Compound; Symmetry; System; Method; N(E) within ~0.2 eV of EF [states/eV per atom]
(112̄0)-oriented Al₃CuY₂ surface; #156; 4.4 Å thick layer; HISS; 0.596